tetragonal SnTiY (P4/nmm), lattice fixed to that of YTiGe; PBEsol; theoretical band gap: 0.00 eV
tetragonal ZnNaAs (P4/nmm), (001)-plane biaxial strain: -2.25%, cell clamped out of plane; HSE06@PBE; theoretical band gap: 1.33 eV